{"formula": "monoclinic ZrO2", "sg": "P2_1/c", "case": "Si–C defect pair (Si_Zr–C_O), charge +3, spin 1/2, on the O site with 3 Zr at a mean 2.09 Å, about C1 symmetry, nucleus: O with 1 Si at 1.74 Å and 3 Zr at 2.21 to 2.46 Å, 2.63 Å from the atom with the most spin", "xc": "DD-PBE0 on HSE06 geometries", "¹⁷O isotropic hyperfine coupling constant [MHz]": -8.28, "anisotropic part b of the ¹⁷O hyperfine interaction (A∥ = a_iso + 2b) [MHz]": -2.84, "oxygen-17 quadrupole coupling constant (QCC) [MHz]": -2.63, "site spin magnetisation (Voronoi-cell integration) [electrons]": 0.017}
{"formula": "monoclinic HfO2", "sg": "P2_1/c", "case": "Ta–Sc defect pair (Ta_Hf–Sc_Hf), charge +1, spin 1/2, about C1 symmetry, nucleus: O with 2 Hf at 2.14 to 2.24 Å and 1 Sc at 2.19 Å, with the most spin", "xc": "DD-PBE0 on HSE06 geometries", "¹⁷O isotropic hyperfine coupling constant [MHz]": -41.8, "anisotropic part b of the ¹⁷O hyperfine interaction (A∥ = a_iso + 2b) [MHz]": -120, "oxygen-17 quadrupole coupling constant (QCC) [MHz]": -14.1, "site spin magnetisation (Voronoi-cell integration) [electrons]": 0.807}
{"formula": "α-Al2O3", "sg": "R-3c", "case": "Ga on Al's site next to Si on Al's site, charge 0, spin 1/2, about C3 symmetry, nucleus: O with 1 Si at 1.81 Å and 2 Al at 1.83 to 1.88 Å, 2.36 Å from the atom with the most spin, mean of 3 alike", "xc": "DD-PBE0 on HSE06 geometries", "remark": "this charge is never the stable one", "¹⁷O isotropic hyperfine coupling constant [MHz]": -45.7, "anisotropic part b of the ¹⁷O hyperfine interaction (A∥ = a_iso + 2b) [MHz]": -5.13, "oxygen-17 quadrupole coupling constant (QCC) [MHz]": 3.78, "site spin magnetisation (Voronoi-cell integration) [electrons]": 0.038}
{"formula": "cubic Y2O3", "sg": "Ia-3", "case": "Al on Y's site next to Al on Y's site, charge -1, spin 1/2, on the Y site with 6 O at a mean 2.28 Å and the Y site with 6 O at a mean 2.28 Å, about C1 symmetry, nucleus: O with 1 Al at 1.86 Å and 3 Y at 2.37 to 2.40 Å, 2.4 Å from the atom with the most spin", "xc": "hybrid DFT (HSE06)", "¹⁷O isotropic hyperfine coupling constant [MHz]": -19.4, "anisotropic part b of the ¹⁷O hyperfine interaction (A∥ = a_iso + 2b) [MHz]": -2.22, "oxygen-17 quadrupole coupling constant (QCC) [MHz]": -2.10, "η_Q": 0.49, "site spin magnetisation (Voronoi-cell integration) [electrons]": 0.048, "s-projected spin magnetization within the atom's PAW sphere [electrons]": 0.002}
{"formula": "ordered Hf0.5Zr0.5O2", "sg": "Pc", "case": "F–C defect pair (F_O–C_O), polar orthorhombic phase, Hf and Zr in alternate (001) planes, charge 0, spin 1/2, on the O site with 1 Hf and 2 Zr at a mean 2.11 Å and the O site with 2 Hf and 2 Zr at a mean 2.19 Å, about C1 symmetry, nucleus: O with 2 Zr at 2.00 to 2.19 Å and 1 Hf at 2.16 Å, 2.81 Å from the atom with the most spin", "xc": "hybrid DFT (HSE06)", "remark": "this charge is never the stable one", "¹⁷O isotropic hyperfine coupling constant [MHz]": -8.14, "anisotropic part b of the ¹⁷O hyperfine interaction (A∥ = a_iso + 2b) [MHz]": -3.01, "oxygen-17 quadrupole coupling constant (QCC) [MHz]": 1.57, "η_Q": 0.51, "site spin magnetisation (Voronoi-cell integration) [electrons]": 0.018, "s-projected spin magnetization within the atom's PAW sphere [electrons]": 0.001}
{"formula": "β-Ga2O3", "sg": "C2/m", "case": "O–Ge defect pair (O_i–Ge_Ga), charge 0, spin 1/2, on the Ga site with 4 O at a mean 1.84 Å, about C1 symmetry, nucleus: O with 3 Ga at 1.86 to 1.95 Å and 1 O at 2.00 Å, 2.0 Å from the atom with the most spin", "xc": "PBEsol on HSE06 geometries", "remark": "this charge is never the stable one", "¹⁷O isotropic hyperfine coupling constant [MHz]": -61.0, "anisotropic part b of the ¹⁷O hyperfine interaction (A∥ = a_iso + 2b) [MHz]": -56.3, "oxygen-17 quadrupole coupling constant (QCC) [MHz]": -1.01, "site spin magnetisation (Voronoi-cell integration) [electrons]": 0.343}
{"formula": "argutite (GeO2)", "case": "vacancy–F defect pair (V_O–F_O), charge 0, spin 1/2, about C2v symmetry, nucleus: O with 3 Ge at 1.87 to 1.92 Å, 3.48 Å from the atom with the most spin, mean of 4 alike", "xc": "r2SCAN on HSE06 geometries", "remark": "in a test radical the isotropic part was over 25% off the all-electron value", "¹⁷O isotropic hyperfine coupling constant [MHz]": -3.07, "anisotropic part b of the ¹⁷O hyperfine interaction (A∥ = a_iso + 2b) [MHz]": -0.22}
{"formula": "bixbyite In2O3", "sg": "Ia-3", "case": "P on O's site, charge +2, spin 1/2, about C1 symmetry, nucleus: O with 1 P at 1.61 Å and 2 In at 2.25 to 2.26 Å, 1.61 Å from the atom with the most spin", "xc": "DD-PBE0 on HSE06 geometries", "remark": "this charge is never the stable one", "¹⁷O isotropic hyperfine coupling constant [MHz]": -10.6, "anisotropic part b of the ¹⁷O hyperfine interaction (A∥ = a_iso + 2b) [MHz]": -18.5, "oxygen-17 quadrupole coupling constant (QCC) [MHz]": 6.30, "site spin magnetisation (Voronoi-cell integration) [electrons]": 0.103}
{"formula": "rutile SnO2", "case": "In–In defect pair (In_Sn–In_Sn), charge -1, spin 1/2, about Cs symmetry, nucleus: O with 1 Sn at 2.12 Å and 2 In at 2.21 to 2.25 Å, with the most spin", "xc": "DD-PBE0 on HSE06 geometries", "¹⁷O isotropic hyperfine coupling constant [MHz]": -49.7, "anisotropic part b of the ¹⁷O hyperfine interaction (A∥ = a_iso + 2b) [MHz]": -132, "oxygen-17 quadrupole coupling constant (QCC) [MHz]": -14.1, "site spin magnetisation (Voronoi-cell integration) [electrons]": 0.910}
{"formula": "cubic MgO", "sg": "Fm-3m", "case": "Ti–Sc defect pair (Ti_Mg–Sc_Mg), charge 0, spin 3/2, about C2v symmetry, nucleus: O with 6 Mg at 2.08 to 2.11 Å, 4.7 Å from the atom with the most spin, mean of 2 alike", "xc": "DD-PBE0 on HSE06 geometries", "¹⁷O isotropic hyperfine coupling constant [MHz]": -0.53, "anisotropic part b of the ¹⁷O hyperfine interaction (A∥ = a_iso + 2b) [MHz]": -0.13, "oxygen-17 quadrupole coupling constant (QCC) [MHz]": 0.45, "site spin magnetisation (Voronoi-cell integration) [electrons]": 0.001}
{"formula": "hexagonal La2O3", "sg": "P-3m1", "case": "Fe atom occupying a La lattice site (Fe_La), charge 0, spin 5/2, about C3v symmetry, nucleus: O with 1 Fe at 1.93 Å and 3 La at 2.37 Å, 1.93 Å from the atom with the most spin", "xc": "PBEsol on HSE06 geometries", "¹⁷O isotropic hyperfine coupling constant [MHz]": -10.3, "anisotropic part b of the ¹⁷O hyperfine interaction (A∥ = a_iso + 2b) [MHz]": -2.49, "oxygen-17 quadrupole coupling constant (QCC) [MHz]": -2.13, "site spin magnetisation (Voronoi-cell integration) [electrons]": 0.229}